Simulation summary

| Crystal | System | Theory | Remark | Mean Bader charge of the interlayer's H atoms [e] | Shortest H-Ir distance [Å] |
|---|---|---|---|---|---|
| the fcc Ir(111) / 6.9 H atoms per nm² / fcc Ir(111) junction | listed from the bottom up, close-packed rows parallel, the two leads aligned | r2SCAN meta-GGA | an idealized interface | -0.11 | 1.80 |